DFT results

At the DFT (r2SCAN) level, Sc7GeS5 (Cmcm) shows a nearest-neighbour Sc–S distance of 2.50 Å and a nearest-neighbour Sc–Ge distance of 2.70 Å.